Simulation summary

PET-OMat-S (machine-learned potential) run on orthorhombic Pd₅Au [Cmmm] finished: incompressibility = 160 GPa
PBEsol+DMFT run on tetragonal MnPt₈ [I4/mmm] finished: largest paramagnetic-state d-shell local moment at long times = 3.956 Bohr magnetons, largest equal-time local magnetic moment of any d shell = 4.061 Bohr magnetons
r2SCAN meta-GGA run on SrCaNi4Sn2 [P-6m2], neutral Ni vacancy (7-fold site), 32-atom cell, from the pure elements finished: formation energy = 0.2 eV
HSE06 hybrid DFT run on wurtz-kesterite Li₂CoSnS₄, Fe_Co, 1 of 4 replaced finished: calculated width of the largest electronic gap close to EF = 2.839 eV, calculated ε(lowest unoccupied) − ε(highest occupied) = 2.839 eV, net spin magnetisation per cell = 13 Bohr magnetons, maximum spin magnetic moment on a single atom = 3.554 Bohr magnetons; vs expt.: undoped Li2CoSnS4 (monoclinic, Pc): band gap = 2.42 eV
DFT-LDA run on rhombohedral KCrS₂ [R3m], Oᵢ (q = 0), supercell of 28 atoms finished: net spin magnetisation per cell = 21 Bohr magnetons, maximum spin magnetic moment on a single atom = 3.305 Bohr magnetons
PBEsol0 run on trigonal TiSnPt₂S₈ [P3m1], Snᵢ (q = 0), supercell of 36 atoms (remark: doubtful) finished: maximum spin magnetic moment on a single atom = 0.384 Bohr magnetons
GAM run on Ge-III, Sn_Ge (site 1 of 2), 1 of 48 replaced (remark: doubtful: it includes the strain energy of another functional's geometry) finished: ΔE_sub = 0.4 eV
DFT-LDA run on tetragonal Ti₂Co₂Cu [P4/mbm] finished: V/N = 12 Å³ per atom